r2SCAN with half a core hole run on amorphous InGaZnO4, hydroxyl's O at interstitial H (charge +1) (remark: such values missed their lab check; a learned potential made the glass; some sites aren't minima in HSE06; some sites include a lasting rearrangement of the glass) finished: E_onset(defect) − E_onset(defect-free) for the O K edge of the same atom, averaged over the 9 sites bound to 1 In and 1 Ga = 1.97 eV, E_onset(defect) − E_onset(defect-free) for the O K edge of the same atom, averaged over the 12 sites bound to 1 In and 2 Zn = 2.15 eV